DFT results

According to PET-OMat-S (machine-learned potential), Mo<sub>12</sub>Sn<sub>3</sub>Pb [Fm-3] has a G<sub>VRH</sub> of 97.19 GPa, a Young's modulus E in the Hill approximation of 251.4 GPa, a max. Γ phonon freq. (computed cell) of 250.7 cm-1, an alloy formation enthalpy from the Pm-3n parent compounds Mo<sub>3</sub>Sn and Mo<sub>3</sub>Pb of 0.814 meV/atom, a ν (Hill average) of 0.293 and an aggregate compressional wave velocity V<sub>P</sub> of 5.602 km/s.
At the DFT-LDA level, a neutral missing In atom in Ca<sub>3</sub>Pd<sub>2</sub>In<sub>3</sub>Ge [P31m] (27-atom cell) shows an electronic DOS in a window of about ±0.4 eV centered on the Fermi energy of 0.444 states/eV per atom.
At the MVS level, Y2Rh5P2 [P4/mmm] shows an electronic DOS in a window of about ±0.4 eV centered on the Fermi energy of 0.482 states/eV per atom.
According to r2SCAN meta-GGA, HCoO<sub>2</sub>(10-10) surface [R-3m] (5.8 Å film) has a film thickness t from the outermost nuclear positions of 5.670 Å and a shortest nearest-neighbor distance of 0.974 Å.
At the WC level, Y<sub>2</sub>Ag [P-62m] shows an electronic DOS in a window of about ±0.4 eV centered on the Fermi energy of 0.982 states/eV per atom.
At the DFT (PBEsol) level, the (110) surface of Ag2CdSiS2Se2 [Fmm2] (14.1 Å film) shows an ionisation energy of 5.87 eV.
At the r²SCAN+D4 level, a neutral missing Sb atom (site 8 of 8) in In<sub>3</sub>Ga<sub>5</sub>Sb<sub>8</sub> [P3m1] (48-atom cell, from the pure elements) (remark: doubtful) shows an E<sub>f</sub> of 2.05 eV.
At the r2SCAN meta-GGA level, Ti on the vanadium site in VW [Pm-3m] (1 in 16) shows a cell length a of 3.072 Å, an average distance from the impurity site to the 8 nearest atoms of 2.696 Å and a per-atom volume change ΔV/V<sub>0</sub> of 0.607 %.
According to r2SCAN meta-GGA, a neutral missing Si atom in SrPd<sub>4</sub>Si [Pmma] (24-atom cell) has an electronic DOS in a window of about ±0.4 eV centered on the Fermi energy of 0.422 states/eV per atom.
According to HSE06 hybrid DFT, a (001) film of TaPt2 (about 10 Å thick, with Ni for the outermost Pt) has a calculated band gap E<sub>g</sub> of 0.00 eV.
At the DFT (PBEsol) level, TlHClBr [Cm] shows a θ<sub>D</sub> from elastic constants of 47.10 K.
According to r2SCAN meta-GGA, B on the C site (site 1 of 2) in Ti<sub>5</sub>C<sub>3</sub>P<sub>2</sub> [R-3m] (1 in 12) has a ΔE<sub>sub</sub> of 1.04 eV.
According to DFT (PBEsol), a neutral missing P atom (site 1 of 5) in InGa<sub>6</sub>P<sub>5</sub>As<sub>2</sub> [R3m] (42-atom cell) has a calculated highest occupied to lowest unoccupied eigenvalue gap of 0.000 eV.
According to DFT (PBEsol), ScNi5Ga7 [Imm2] has a G<sub>VRH</sub> of 70.29 GPa, a Young's modulus E in the Hill approximation of 181.2 GPa and a ν (Hill average) of 0.289.
According to HSE06 hybrid DFT, the (100) surface of Sr2ZnPAs [P21/m] (21.1 Å film) has a calculated E<sub>g</sub>^dir of 1.097 eV.
According to PBEsol+D3(BJ), Rb<sub>2</sub>Al<sub>3</sub> [I4/mmm] has a calculated band gap E<sub>g</sub> of 0.00 eV.